At the HSE06 on r2SCAN+rVV10 geometries level, an unsupported (001) nanosheet comprising 8 cationic layers of orthorhombic Pca21-Hf0.5Zr0.5O2 (polar axis c, Hf and Zr in alternate planes, with 1 × (F⁻ added on the positive face and O replaced by F on the negative face) per 26 Å² cell) (remark: not checked against measurements; rough, as the bare film leaves this phase) shows an energy change from the bare film (per pair of charges put on the faces, taking up HF and giving off H2O, negative if favorable) of -0.876 eV.